Computed values

Within GGA-PBEsol, the tetragonal NbGa$_{3}$ (100) surface (I4/mmm) (7.5 Å film) is found to have a workfunction of 4.49 eV.
the B1 ZnO (110) surface (7.7 Å film) was studied in PW91, where its workfunction equals 5.07 eV. Measurements on ZnO (wurtzite, P63mc) find a work function of 4.5 eV (nominal, varies with doping and surface).
Within rSCAN, the monoclinic Sb$_{4}$Se$_{3}$Te$_{3}$ (010) surface (C2/m) (6.2 Å film) is found to have a workfunction of 4.89 eV.
the trigonal HfZr$_{2}$N$_{3}$ (10$\bar{1}$0) surface (P$\bar{3}$m1) (11.0 Å film) was studied in GGA-PBE, where its workfunction equals 3.78 eV.
Within GGA-PBE, the (010) surface of Ba3Al2Si2 (Immm) (12.8 Å film) is found to have a workfunction of 3.09 eV.
the orthorhombic Nb$_{2}$VSn (010) surface (Ama2) (11.0 Å film) was studied in DFT-LDA, where its workfunction equals 4.45 eV.
The (001) surface of FeTi2S4 (C2/m) (15.2 Å film) was studied in vdW-DF-C09, where its workfunction equals 4.98 eV.
the tetragonal IrO$_{2}$ (001) surface (P4$_{2}$/mnm) (9.5 Å film) was studied in GGA-PBE, where its workfunction equals 4.83 eV.
Within GGA-PBEsol, the Heusler Ni$_{2}$MnSn (110) surface (Fm$\bar{3}$m) (4.2 Å film) is found to have a workfunction of 4.43 eV.
the orthorhombic TaNbP$_{2}$ (100) surface (Imm2) (8.3 Å film) was studied in GGA-PBE, where its workfunction equals 4.63 eV.
Within GGA-PBE, a slab cut parallel to the (100) plane of TaTiSi$_{2}$ (about 7 Å thick (on the ordered crystal's own axes), with Zr for the outermost Ti) is found to have a workfunction of 3.93 eV.
A slab cut parallel to the (110) plane of MnPtSb (about 11 Å thick, with Re for the outermost Mn) was studied in GGA-PBE, where its workfunction equals 4.71 eV.
Within HSEsol, the (110) surface of CsCl-type IrGa (Pm-3m) (8.7 Å film) is found to have a workfunction of 5.36 eV.
Within WC, the tetragonal Ni$_{2}$B (100) surface (I4/mcm) (7.4 Å film) is found to have a workfunction of 4.47 eV.
Within GGA-PBE, a slab cut parallel to the (110) plane of MgTiAgTl (about 10 Å thick) is found to have a workfunction of 4.09 eV.
A two-dimensional crystal of monoclinic HfSnSe$_{4}$ (P2/m) (2 layers) was studied in GGA-PBE, where its workfunction equals 5.96 eV.
the tetragonal MoB (110) surface (I4$_{1}$/amd) (6.6 Å film) was studied in GGA-PBEsol, where its workfunction equals 4.76 eV.
Within GGA-PBEsol, the rock-salt NbC (001) surface (11.1 Å film) is found to have a workfunction of 3.78 eV. In experiments on NbC (Fm-3m), the work function is 4.02 eV (298 K).
The (100) surface of AuCu (Pmmn) (7.0 Å film) was studied in GGA-PBE, where its workfunction equals 4.82 eV.
A two-dimensional crystal of trigonal HfSeTe (P3m1) (2 layers) was studied in rev-vdW-DF2 (remark: doubtful), where its workfunction equals 5.10 eV.
Within rVV10, the hexagonal LuTe (11$\bar{2}$0) surface (P6$_{3}$/mmc) (10.0 Å film) is found to have a workfunction of 3.40 eV.
Within r2SCAN+rVV10, a two-dimensional crystal of tetragonal CuSe (P4/nmm) (3 layers) is found to have a workfunction of 5.81 eV.
Within MS2, a two-dimensional crystal of YNbSe$_{6}$ (remark: doubtful) is found to have a workfunction of 5.71 eV.
B substituting for C in a sheet of C (5.56% B) was studied in HSE03 (remark: doubtful: the k-mesh, or the interpolation on it, may be too coarse), where its workfunction equals 5.78 eV.